First-principles data

| crystal | space group | system | method | remark | directional harmonic mean hole mass ⟨1/m_h*⟩⁻¹ [m_0] |
|---|---|---|---|---|---|
| YAlN2 | R-3m | - | PBEsol | - | 0.434 |
| ScAlO3 (scandium aluminum oxide) | Cm | under uniaxial strain of -2.4% in the [100] direction | LDA | doubtful: the differences between the cells may be largely numerical noise or rounding | 1.643 |